With HSE06, we obtain for an N vacancy near the interface of Si3N4 deposited on the polar faces of Al0.25Ga0.75N (a-Si3N4/Al0.25Ga0.75N(000-1) N-face, interface 2, 2.3 Å into the a-Si3N4, site bonded to 3 Si, E_F = E_VBM(Al0.25Ga0.75N), N2 molecule reference) (remark: one site in one model; includes a wider rearrangement of the stack; not converged with the cell's size; not checked against measurements) a ΔE_f, charge state +3 of -6.69 eV.

With ωB97X-D3(BJ), we obtain for gaseous Co(CO)(NO)(CNMe) (name: carbonyl(methyl isocyanide)(nitrosyl)cobalt) a ZPE of 1.706 eV.

Calculations on the (Sn_Ge–H_i) defect complex in diamond-cubic germanium [Fd-3m, #227] (spin-polarized, total moment 1 μB at charge state 0 and 0 μB at charge state -1) with HISS (remark: one charge is never the lowest (negative U); such values missed their lab check) yield a 0 K emission peak width (FWHM) for capture of a CBM electron by the 0 charge state of 0.10 eV and a spectral width of the emission at T = 0 K (h⁺ capture, initial q = -1) of 0.09 eV.

With r2SCAN, we obtain for an In atom (bonded to 4 O; 2.86 Å from the defect) at interstitial H (charge -1; as H on metal; nearest metals Zn at 1.6 Å, In at 1.9 Å, In at 2.9 Å, Zn at 3.1 Å and In at 3.5 Å) in amorphous oxide of In and Zn in the atomic ratio 5:1 (remark: not checked against measurements; a learned potential made the glass; usually not the lowest form at this charge; without the cell's charged background, about 0.2 eV higher per unit of positive charge; with the core hole its sign may differ) an initial-state chemical shift of the In 1s binding energy from its mean in the defect-free film of 0.12 eV and an initial-state In 1s core-level shift (CLS) from the same atom's binding energy in the pristine structure of 0.02 eV.

Calculations on CO2(ads) → CO(ads) + O(ads) on Al-terminated Al3Ta(110) with harmonic transition-state theory on RPBE//rev-vdW-DF2 (remark: the saddle has no imaginary mode on a rigid slab) yield a 200 °C forward rate constant, log10(k/s⁻¹) of 11.3, a 300 °C forward rate constant, log10(k/s⁻¹) of 11.6, a 400 °C forward rate constant, log10(k/s⁻¹) of 11.8 and a log10 of the probability of reaction per surface impingement from the gas at 300 °C of -3.4.

Calculations on the gas-phase reaction InCl3(AsH3) → InCl3 + AsH3 with ωB97M-V//PBE0-D3(BJ) (remark: this method missed its lab check) yield a bond-breaking enthalpy at 298 K of 54.1 kJ mol⁻¹, a Gibbs free energy of reaction at 298 K and 1 bar of 15 kJ mol⁻¹, a Gibbs free energy of reaction at 500 K and 1 bar of -14 kJ mol⁻¹ and a Gibbs free energy of reaction at 700 K and 1 bar of -43 kJ mol⁻¹.

Calculations on CHC(ads) → C2(ads) + H(ads) on Si-terminated Mo3Si(110) with harmonic transition-state theory on r2SCAN+rVV10//rev-vdW-DF2 (remark: the same calculation in rev-vdW-DF2 missed its lab check on barriers) yield a 200 °C forward rate constant, log10(k/s⁻¹) of 4.0, a 300 °C forward rate constant, log10(k/s⁻¹) of 5.6, a 400 °C forward rate constant, log10(k/s⁻¹) of 6.8 and a lg(k_rev/s⁻¹) at 300 °C, site-normalised, unit coverages of 8.9.

With HSE06 on r2SCAN geometries, we obtain for a Ga atom (bonded to 4 O; 2.98 Å from the defect) at interstitial H (charge -1; as a hydroxyl; nearest metals In at 2.4 Å, Ga at 2.5 Å, In at 2.5 Å, In at 2.7 Å and Ga at 3.0 Å) in amorphous oxide of In and Ga in the atomic ratio 1:1 (remark: such values missed their lab check; a learned potential made the glass; metals trap two of the electrons, and in HSE06 such forms are almost never as stable as charge +1; includes a lasting rearrangement of the glass) a nuclear quadrupole coupling constant C_Q of ⁷¹Ga of -13.9 MHz.